A neutral Zn-on-P antisite defect (Zn_P) in potassium zinc phosphide (K₄ZnP₂) (space group R-3m) (28-atom simulation cell) was studied in DFT (r2SCAN), where its average outward displacement of the defect's nearest neighbors equals 0.206 Å and its maximum host-atom displacement equals 0.246 Å. Within DFT-PBE, a neutral Y-on-Sc antisite defect (Y_Sc) (site 1 of 2) in yttrium gallium scandium nitride (YGaSc₄N₆) (space group P2/m) (24-atom simulation cell) is found to have an average outward displacement of the defect's nearest neighbors of 0.065 Å and a maximum host-atom displacement of 0.166 Å.